First-principles data

| Formula | Symmetry | System | Method | Remark | Result |
|---|---|---|---|---|---|
| cubic potassium tin fluoride KSnF₃ | Pm3̄m, #221 | - | PBEsol | - | hole mass (harmonic mean over directions) 0.209 m_e; shear modulus (Hill average) 13.62 GPa; Young's modulus (Hill average) 37.05 GPa; elastic constant C11 90.08 GPa; elastic constant C12 21.06 GPa |
| rhombohedral ordered Mg₀.₂Zn₀.₈Se | R3m, #160 | - | PBE | - | hole mass (harmonic mean over directions) 0.281 m_e |
| trigonal ordered Sn₀.₅Si₀.₅C | P3m1, #156 | - | PW91 | - | hole mass (harmonic mean over directions) 0.535 m_e |
| monoclinic Mo₃WS₃Te₅ | Pm, #6 | at 3 GPa | vdW-DF | - | hole mass (harmonic mean over directions) 1.629 m_e |
| monoclinic ZrSiN₂O | Cc, #9 | - | revPBE | doubtful | hole mass (harmonic mean over directions) 1.966 m_e |
| monoclinic Sr₂CP₂Cl₂ | C2/m, #12 | -1% biaxial strain in the (001) plane | GLLB-SC | - | hole mass (harmonic mean over directions) 0.967 m_e |
| trigonal ordered Si₀.₅Ge₀.₅ | P3m1, #156 | +1.5% shear strain between [1-100] and [0001] | GFN1-xTB (tight binding) | - | hole mass (harmonic mean over directions) 0.181 m_e; energy relative to the unstrained cell 0.537 meV/atom; shear stress 0.484 GPa |
| Li2TaNbO6 | R3 | +1.6% biaxial strain in the (0001) plane | PBEsol | - | hole mass (harmonic mean over directions) 2.143 m_e; energy relative to the unstrained cell 3.169 meV/atom; mean in-plane stress, positive in tension 3.422 GPa |
| hexagonal ordered Ge₀.₅Si₀.₅O₂ | P6₃, #173 | - | PBEsol | - | hole mass (harmonic mean over directions) 2.140 m_e |
| SrTiO3 | Pm-3m | on the lattice of SrZrO3 | LDA | doubtful | hole mass (harmonic mean over directions) 1.242 m_e |
| monoclinic indium gallium aluminum oxide InGa₂AlO₆ | Cm, #8 | - | PBE | - | hole mass (harmonic mean over directions) 3.222 m_e |
| WMo3Te8 | Imm2 | +2% biaxial strain in the (010) plane, other dimensions held | r²SCAN+rVV10 | - | hole mass (harmonic mean over directions) 1.200 m_e |
| monoclinic ordered Rb₀.₅Li₀.₅F | C2/c, #15 | +2% uniaxial strain along [100] | PBE | doubtful | hole mass (harmonic mean over directions) 6.326 m_e |
| monoclinic ordered InTe₀.₅Se₀.₅ | Cm, #8 | -1.6% uniaxial strain along [100] | PBE+D3(BJ) | doubtful: the gap is so narrow that the bands may be inverted | hole mass (harmonic mean over directions) 0.111 m_e |
| orthorhombic zinc tin oxide Zn₂SnO₄ | Pbam, #55 | -0.5% biaxial strain in the (001) plane | PBEsol | doubtful | hole mass (harmonic mean over directions) 4.375 m_e |
| cubic BaTiO3 | Pm-3m | -0.5% uniaxial strain along [110] | vdW-DF-cx | - | hole mass (harmonic mean over directions) 1.108 m_e; energy relative to the unstrained cell 0.304 meV/atom; uniaxial stress, positive in tension -1.588 GPa |
| trigonal ordered Ge₀.₂₅Si₀.₇₅O₂ | P3, #143 | -2% biaxial strain in the (11-20) plane | PBE | - | hole mass (harmonic mean over directions) 1.905 m_e |
| trigonal AlGaAsSb | P3m1, #156 | - | LDA | doubtful: the gap is so narrow that the bands may be inverted | hole mass (harmonic mean over directions) 0.135 m_e |
| rhombohedral aluminum indium oxide AlInO₃ | R3c, #161 | -1.6% biaxial strain in the (0001) plane | AM05 | - | hole mass (harmonic mean over directions) 2.126 m_e |
| Dion–Jacobson layered perovskite Nb₂LaCsO₇ | - | +2% uniaxial strain along [100] | RPBE | doubtful | hole mass (harmonic mean over directions) 1.624 m_e |
| monoclinic HfSn₂GeSi₂N₈ | Pm, #6 | - | PBEsol | doubtful | hole mass (harmonic mean over directions) 1.361 m_e |
| HfZrS4 | - | sheet, -1% biaxial strain in its plane | PBEsol | - | hole mass (harmonic mean over directions) 0.235 m_e; energy relative to the unstrained cell 2.635 meV/atom; mean in-plane stress, positive in tension -1.007 N/m |
| GaSc2BN4 | Pm | on the lattice of GaAl2BN4 | PBE | - | hole mass (harmonic mean over directions) 1.372 m_e |
| orthorhombic barium lead tin oxide BaPbSn₂O₆ | Pmm2, #25 | +2% biaxial strain in the (100) plane | PBE | doubtful | hole mass (harmonic mean over directions) 1.443 m_e; energy relative to the unstrained cell 7.997 meV/atom |